Computed values

compound  system  method  remark  result
slab model of the orthorhombic Pca21 HfO2 (101) surface (free-standing, 8 cation layers)  polar c axis, F⁻ adsorption on the positive face and H⁺ adsorption on the negative face, 1 of each per 36 Å² surface cell  HSE06 on r2SCAN+rVV10 geometries  not checked against measurements  E_surf (mean of both faces, relative to the crystal and free HF at 0 K) 1.14 J m⁻²; energy with respect to the bulk monoclinic (P21/c) phase and isolated HF at 0 K 397.1 meV per cation; total energy of the corresponding bulk phase relative to the bulk m-phase (P21/c) 72.4 meV per cation; E(products) − E(reactants) per pair of charges put on the faces when the bare slab takes up HF -3.543 eV
free-standing (111) slab of monoclinic (P21/c) ZrO2 with 5 cation layers  εxx = εyy = -1.5%, clean slab  r2SCAN+rVV10  not checked against measurements  E_surf (mean of both faces, relative to the equally strained crystal) 1.52 J m⁻²; formation energy from unstrained monoclinic (P21/c) bulk 470.3 meV per cation; relative energy of the identically strained bulk counterpart (unstrained monoclinic P21/c bulk taken as zero) 15.7 meV per cation; size of the vacuum-level shift from one face to the other 0.00 eV
a free-standing (112) film of 6 cation layers cut from anatase (I41/amd) TiO2  at -2% biaxial strain, bare  r2SCAN on r2SCAN+rVV10 geometries  not checked against measurements  E_surf (mean of both faces, relative to the equally strained crystal) 1.06 J m⁻²; size of the vacuum-level shift from one face to the other 0.00 eV
a free-standing (111) film of 5 cation layers cut from monoclinic (P21/c) Hf0.5Zr0.5O2  Hf and Zr in alternate planes, with 4 × (O added as a peroxide) on each face per 49 Å² cell  r2SCAN+rVV10  not checked against measurements  E_surf (mean of both faces, relative to the crystal and free O2 at 0 K) 2.19 J m⁻²; energy with respect to the bulk monoclinic (P21/c) phase and isolated O2 at 0 K 669.5 meV per cation; energy to add oxygen from O2 to the adsorbate-free film as peroxide, per added atom (negative if downhill) 0.417 eV; size of the vacuum-level shift from one face to the other 0.14 eV; Δ(E_vac − E_VBM) relative to the bare film (bulk VBM, mean of the two faces) 1.05 eV
free-standing (01-11) film of 6 cation layers cut from hexagonal (P-3m1) La2O3  indexed on a 3.9 × 3.9 × 6.1 Å cell, 2×1 cell, with 1 × (O replaced by 2 F) on each face per 55 Å² cell  r2SCAN+rVV10  not checked against measurements  E_surf (mean of both faces, relative to the crystal and free HF and H2O at 0 K) -0.02 J m⁻²; energy relative to the bulk hexagonal (P-3m1) phase and free HF and H2O at 0 K -5.3 meV per cation; reaction energy relative to the bare film per O replaced by 2 F, consuming HF and releasing H2O (negative if favorable) -3.248 eV; size of the vacuum-level shift from one face to the other 0.00 eV; Δ(E_vac − E_VBM) relative to the bare film (bulk VBM, mean of the two faces) 0.68 eV
NiSi2(113)  fluorite structure, unreconstructed, terrace ending in a whole Si-Ni-Si layer, vicinal to (111), lowest-energy edge termination in PBEsol at midway chemical potentials, whose least coordinated atom is Si with 5 neighbours, stoichiometric  RPBE on rescaled PBEsol geometries  not checked against measurements  E_surf 1.10 J m⁻²
freestanding (110)-oriented cubic fluorite CeO2 (Fm-3m) film 8 cation layers thick  with 2 adsorbed H2O per face in a 42 Å² surface unit cell  one-shot HSE06 on r2SCAN+rVV10 orbitals and geometries  the same calculation in r2SCAN+rVV10 missed its lab check  E_surf (mean of both faces, relative to the crystal and free H2O at 0 K) 0.38 J m⁻²; average adsorption energy E_ads per H2O molecule, referenced to the clean slab (negative if favourable) -1.023 eV
a free-standing (10-10) film of 6 cation layers cut from wurtzite (P63mc) AlN  at -2% biaxial strain, bare  r2SCAN+rVV10  not checked against measurements  E_surf (mean of both faces, relative to the equally strained crystal) 2.83 J m⁻²; energy relative to the bulk wurtzite (P63mc) phase without strain 458.3 meV per cation; energy of the equally strained crystal that it was cut from relative to the bulk wurtzite (P63mc) phase without strain 22.9 meV per cation; size of the vacuum-level shift from one face to the other 0.00 eV